Computed values

Crystal & Space group & Method & Result \\
\hline
Pt3Cu2 & R-3m & r2SCAN & states at Fermi level with spin-orbit coupling 0.71 per eV per atom; cohesive energy with spin-orbit coupling 4.79 eV/atom \\
ordered Cu4Te0.5S2.5 & F-43m & r2SCAN & states at Fermi level with spin-orbit coupling 0.29 per eV per atom \\
Rb2Au2UTe4 & C2/m & r²SCAN+rVV10 & states at Fermi level with spin-orbit coupling 0.30 per eV per atom \\
Mg3HfRh4 & R-3m & r2SCAN & states at Fermi level with spin-orbit coupling 0.39 per eV per atom; cohesive energy with spin-orbit coupling 4.76 eV/atom \\
Tl3RhCl7 & Cm & r²SCAN+rVV10 & states at Fermi level with spin-orbit coupling 0.64 per eV per atom \\
ordered Hf0.5Zr1.5CTe & P3m1 & r2SCAN & states at Fermi level with spin-orbit coupling 0.20 per eV per atom \\
Ni9Pt2Ge & P4/mmm & r2SCAN & states at Fermi level with spin-orbit coupling 1.08 per eV per atom \\
AuGeSb2 & I-42d & r²SCAN+rVV10 & states at Fermi level with spin-orbit coupling 0.42 per eV per atom \\
CuAm3GeS7 & P6_3 & r2SCAN & states at Fermi level with spin-orbit coupling 0.59 per eV per atom \\
Ca4IrIn & P-1 & r2SCAN & states at Fermi level with spin-orbit coupling 0.40 per eV per atom \\
TlAg2MnS4 & I-42m & r2SCAN & states at Fermi level with spin-orbit coupling 0.26 per eV per atom \\
Ti4Pt2O & Fd-3m & r2SCAN & states at Fermi level with spin-orbit coupling 0.81 per eV per atom; cohesive energy with spin-orbit coupling 6.01 eV/atom \\